{"compound": "rhombohedral Cs3MoO3F3", "space_group": "R3, rhombohedral", "method": "r²SCAN", "ρ_calc [g/cm³]": 4.62, "formation energy with respect to competing phases [meV atom⁻¹]": -22, "atomization energy per atom [eV/atom]": 4.55}
{"compound": "tetragonal CaMn2Si2", "space_group": "I4/mmm, tetragonal", "method": "r²SCAN", "ρ_calc [g/cm³]": 3.89, "formation energy with respect to competing phases [meV atom⁻¹]": -22, "atomization energy per atom [eV/atom]": 4.07, "N(EF) [per eV per atom]": 0.33}
{"compound": "SrTcO3", "space_group": "Pm-3m", "method": "r²SCAN", "ρ_calc [g/cm³]": 6.24, "formation energy with respect to competing phases [meV atom⁻¹]": 10, "atomization energy per atom [eV/atom]": 5.73}
{"compound": "monoclinic CoFe3O6", "space_group": "C2, monoclinic", "method": "r2SCAN+U", "ρ_calc [g/cm³]": 5.33, "formation energy with respect to competing phases [meV atom⁻¹]": 41}
{"compound": "trigonal LaCo8Br", "space_group": "P-3, trigonal", "method": "r²SCAN", "ρ_calc [g/cm³]": 6.99, "formation energy with respect to competing phases [meV atom⁻¹]": 135, "atomization energy per atom [eV/atom]": 4.51, "N(EF) [per eV per atom]": 0.59}
{"compound": "tetragonal Mg2NiCo2Se5", "space_group": "P-4m2, tetragonal", "method": "r²SCAN", "ρ_calc [g/cm³]": 4.48, "formation energy with respect to competing phases [meV atom⁻¹]": 63, "atomization energy per atom [eV/atom]": 3.74}
{"compound": "cubic MnCl", "space_group": "Pm-3m, cubic", "method": "r2SCANh", "ρ_calc [g/cm³]": 4.41}
{"compound": "Co2O(PO4)", "space_group": "I41/amd", "method": "r²SCAN", "ρ_calc [g/cm³]": 4.43, "formation energy with respect to competing phases [meV atom⁻¹]": 22, "atomization energy per atom [eV/atom]": 5.13, "N(EF) [per eV per atom]": 0.15}
{"compound": "tetragonal MnNiZn", "space_group": "I4mm, tetragonal", "method": "r²SCAN", "ρ_calc [g/cm³]": 7.81, "formation energy with respect to competing phases [meV atom⁻¹]": 19, "atomization energy per atom [eV/atom]": 3.33, "N(EF) [per eV per atom]": 0.46}
{"compound": "Li2SrF4", "space_group": "I422", "method": "r²SCAN", "ρ_calc [g/cm³]": 3.39, "formation energy with respect to competing phases [meV atom⁻¹]": 127, "atomization energy per atom [eV/atom]": 4.71}
{"compound": "HfRe", "space_group": "Pm-3m", "method": "r²SCAN", "ρ_calc [g/cm³]": 17.45, "atomization energy per atom [eV/atom]": 7.29, "N(EF) [per eV per atom]": 0.66}
{"compound": "trigonal Mn5Ni2GaSn", "space_group": "P3m1, trigonal", "method": "r²SCAN", "ρ_calc [g/cm³]": 7.63, "formation energy with respect to competing phases [meV atom⁻¹]": 55, "atomization energy per atom [eV/atom]": 3.66, "N(EF) [per eV per atom]": 0.54}